DFT results

α-cristobalite SiO$_{2}$(101) with a single-silanol density of 4.9 nm⁻², reaction O-Ta(NMe2)4* + H2O2 → O-Ta(NMe2)3(OOH)* + HNMe2 (co-reactant's ligand exchange; following O-H* + Ta(NMe2)5 → O-Ta(NMe2)4* + HNMe2; the grafted Ta is bonded to one O of the surface), simulation box cross-sectional area: 1.63 nm2 / r²SCAN+rVV10 / pre-reaction HOMO level of the slab relative to E$_{vac}$ -5.08 eV / vacuum-referenced LUMO level of the slab prior to the reaction -1.26 eV / μ$_{z}$(TS) − μ$_{z}$(initial surface) per cell with z pointing out of the surface -0.07 e Å
hydrogen-covered AlN(000-1), reaction Zn(C2H5)2(g) + H* → ZnC2H5* + C2H6(g) (exchange with a surface group; the molecule's C atom bonds to the surface group's H atom, and the rest of the molecule stays on the surface) at a surface N atom, θ(H) = 3/4 of atop sites, 1.00 nm² surface cell / r²SCAN+rVV10 (remark: its k-points omit Γ, so the gap may be too wide) / pre-reaction HOMO level of the slab relative to E$_{vac}$ -4.26 eV / vacuum-referenced LUMO level of the slab prior to the reaction -0.69 eV / energy of the slab's highest occupied state with respect to vacuum after reaction and desorption of any gaseous byproduct -4.72 eV
hydroxylated α-Al2O3(0001), with 5.1 terminal OH and 5.1 bridging OH per nm², reaction O-H* + InMe3 → O-InMe2* + CH4 (first ligand exchange), 1.37 nm² cell / r²SCAN+rVV10 / energy of the slab's highest occupied state with respect to vacuum after reaction and desorption of any gaseous byproduct -6.54 eV / position of the reacted slab's lowest empty electronic state relative to E$_{vac}$ after release of any product gas -1.56 eV / shift in the cell's dipole toward the vacuum after the step and purge of any gaseous product, referenced to the pre-step surface 0.65 e Å
hydrogen-terminated germanium (110) with one Ge-H bond per top-layer atom, etch step (*Ge)(*GeH)2GeH + F2(g) → (*Ge)(*GeH)2GeF + HF(g) (F2 replacing H), simulation box with 1.36 nm² in-plane area / r²SCAN+rVV10 (remark: its k-points omit Γ, so the gap may be too wide) / E$_{HOMO}$ (slab, before reaction, vs. vacuum) -4.97 eV / E$_{LUMO}$ − E$_{vac}$ of the slab before reaction -2.84 eV / slab HOMO energy vs. vacuum after reaction, with any gas-phase product removed -5.18 eV / bottom of the slab's unoccupied states relative to vacuum at the end of the step, with any evolved gas removed -3.05 eV